DFT results

Within r²SCAN, the (100) surface of Ru2TaWO8 (space group Imm2) is found to have a surface energy σ of 1.25 J m⁻².